Formula & System & Theory & Remark & Transition level above valence band of amorphous InGaZnO4 (+1/-1) [eV] & Transition level below conduction band of amorphous InGaZnO4 (+1/-1) [eV] & Transition level above valence band of amorphous SiO2 (+1/-1) [eV] & Transition level below conduction band of amorphous SiO2 (+1/-1) [eV] \\
\hline
near-interfacial H_i defect in an a-SiO$_2$/a-InGaZnO$_4$ stack & within amorphous SiO$_2$, 0.3 Å off interface 2, attached to 1 O in charge state q = +1, to 1 In and 1 Zn in charge state q = -1 & HSE06 & one site in one model; one charge is only metastable; its depth differs with its charge; this method missed its lab check & 3.40 & -0.78 & 4.55 & 2.93 \\